Computed values

| Crystal | Method | Remark | Total energy per atom referenced to the wurtzite (B4) structure [meV/atom] |
|---|---|---|---|
| 3C-aluminum nitride | WC | doubtful: it includes the strain energy of another functional's geometry | 22.19 |